First-principles data

We ran DFT-r2SCAN on YScGe (yttrium scandium germanide) [Pnma, no. 62] (treated as non-magnetic) and found that its formation energy is -0.80 eV/atom.
When intermetallic NbCoPt₂ [I4/mmm, no. 139] is calculated with DFT-r2SCAN, the formation energy is -0.55 eV/atom.
We ran DFT-PBE on antiperovskite Sr3SbN [Pm-3m] and found that its formation energy is -0.92 eV/atom.
We ran DFT-r2SCAN on CuSO4 [P-1] and found that its formation energy is -1.21 eV/atom. Experiment gives CuSO4 (chalcocyanite, Pnma) a formation enthalpy of -1.3324 eV/atom.
When CoMnS₂ (cobalt manganese sulfide) [P6₃mc, no. 186] is calculated with DFT-r2SCAN, the formation energy is -0.78 eV/atom.
When LiGaSi₂N₄ [I4̄, no. 82] is calculated with DFT-HSE06, the formation energy is -1.03 eV/atom.
We ran r2SCAN+U on LiFe₂F₆ (lithium iron fluoride) [P1, no. 1] and found that its formation energy is -2.71 eV/atom.
We ran r2SCAN+rVV10 on ZrCCl8 [P-1] (no spin) and found that its formation energy is -1.20 eV/atom.
When intermetallic EuPdZn [Pnma, no. 62] is calculated with DFT-r2SCAN, the formation energy is -0.65 eV/atom.
When V₂NiSb₆ (vanadium nickel antimonide) [I4/m, no. 87] is calculated with DFT-r2SCAN, the formation energy is 0.01 eV/atom.
When SrMnP₂ (strontium manganese phosphide) [Amm2, no. 38] is calculated with DFT-r2SCAN, the formation energy is -0.98 eV/atom.
We ran r2SCAN+rVV10 on NaCuNiF₆ (sodium copper nickel fluoride) [R3̄, no. 148] and found that its formation energy is -2.22 eV/atom.
When Ag2YBiS4 [Imma] is calculated with DFT-r2SCAN, the formation energy is -0.91 eV/atom.
When intermetallic LiTl₂ [I4/mmm, no. 139] is calculated with DFT-r2SCAN, the formation energy is -0.14 eV/atom.
We ran DFT-r2SCAN on Si₃PH₆ [I2₁3, no. 199] and found that its formation energy is -0.01 eV/atom.
We ran DFT-r2SCAN on MnFe3 [P4/mmm] and found that its formation energy is 0.07 eV/atom.
When Ca₅Ni₂B₄N₆ [P4̄m2, no. 115] (treated as non-magnetic) is calculated with DFT-PBE, the formation energy is -0.96 eV/atom.
When CeCo₄B₄ (cerium cobalt boride) [P4₂/nmc, no. 137] is calculated with DFT-PBE, the formation energy is -0.47 eV/atom.
When SrNi₅P₃ (strontium nickel phosphide) [Cmcm, no. 63] is calculated with DFT-r2SCAN, the formation energy is -0.76 eV/atom.
We ran DFT-PBE on LiSmSe₂ (lithium samarium selenide) [I4₁/amd, no. 141] and found that its formation energy is -1.67 eV/atom.
When Rb₂Li₂SnO₄ (rubidium lithium tin oxide) [P1̄, no. 2] is calculated with DFT-HSE06, the formation energy is -1.68 eV/atom.
We ran DFT-PBE on B7O9F3 [R3] and found that its formation energy is -2.46 eV/atom.
We ran DFT-r2SCAN on intermetallic Zr₂Pd₃CuIn₂ [R3m, no. 160] and found that its formation energy is -0.63 eV/atom.
We ran DFT-PBE on Lu2Mn3Fe [C2/m] and found that its formation energy is -0.03 eV/atom.